First-principles data

r2SCAN + spin-orbit coupling predicts that SrBiBS4 [C2/m, No. 12] has an undoped Seebeck coefficient along the best-conducting direction at 900 K of -448 uV/K, a Seebeck coeff. (intrinsic, 2nd most conductive direction, 900 K) of 930 uV/K and a S (undoped, third-best conducting axis, 900 K) of -26 uV/K.

r2SCAN + spin-orbit coupling gives chalcopyrite MgSiAs2 an undoped Seebeck coefficient at 900 K of -295 uV/K.

HSE06 + spin-orbit coupling gives YNbPt2Sn2 [Pmn21, No. 31] a thermopower S (undoped, a direction, 600 K) of 185 uV/K, a thermopower S (undoped, a direction, 900 K) of 90 uV/K, a thermoelectric power of the undoped crystal parallel to the b axis at 600 K of -664 uV/K, a thermoelectric power of the undoped crystal parallel to the b axis at 900 K of -330 uV/K, an intrinsic Seebeck coefficient along the c axis at 600 K of -326 uV/K and an intrinsic Seebeck coefficient along the c axis at 900 K of -262 uV/K.

r2SCAN + spin-orbit coupling gives MgCdZn2O4 [I-42m] a thermopower S (undoped, a direction, 900 K) of -585 uV/K and an intrinsic Seebeck coefficient along the c axis at 900 K of -618 uV/K.

r2SCAN + spin-orbit coupling predicts that Pd3Bi2Se2 [C2/m, No. 12] (remark: The undoped crystal's own electrons and holes change the coefficient by 10 μV/K or more up to 10²¹ per cm³ at 300 K, up to 10²¹ at 600 K and up to 10²¹ at 900 K, and the second set's often at heavier doping and lower temperature too. Those values, of which some even have their sign reversed, hang on the overlap, and on giving electrons and holes the same relaxation time. r2SCAN can close a real gap. HSE06 gives these bands no gap) has an undoped Seebeck coefficient at room temperature of -6 uV/K, an undoped Seebeck coefficient at 600 K of -11 uV/K and an undoped Seebeck coefficient at 900 K of -13 uV/K.

HSE06 + spin-orbit coupling predicts that ordered Ba0.5Ca0.5Te [R-3m, No. 166] has an undoped Seebeck coefficient at 900 K of -281 uV/K.

r2SCAN + spin-orbit coupling predicts that K2PtC2 [P-3m1] (remark: The undoped crystal's own electrons and holes change the coefficient by 10 μV/K or more up to 10¹⁸ per cm³ at 600 K and up to 10¹⁹ at 900 K, and the second set's often at heavier doping and lower temperature too. Those values hang on the gap, and on giving electrons and holes the same relaxation time. r2SCAN usually makes a gap too narrow. HSE06 gives these bands a gap of 1.32 eV) has an undoped Seebeck coefficient at 600 K of -97 uV/K and an undoped Seebeck coefficient at 900 K of -52 uV/K.

HSE06 + spin-orbit coupling predicts that MgZnSn2As4 [I-4, No. 82] has a thermopower S (undoped, a direction, 600 K) of -555 uV/K, a thermopower S (undoped, a direction, 900 K) of -360 uV/K, an intrinsic Seebeck coefficient along the c axis at 600 K of -542 uV/K and an intrinsic Seebeck coefficient along the c axis at 900 K of -342 uV/K.